Within r2SCAN shifted to the HSE06 gap, Ca$_{3}$HgF$_{8}$ [Pm$\bar{3}$m] is found to have a direct absorption onset at α = 10 μm⁻¹ of 6.73 eV, a direct-transition absorption coefficient α(589 nm) of 0.00 per μm and a η$_{max}$ of an ideal 0.5 μm thick solar cell (direct transitions only) of 0.0 %.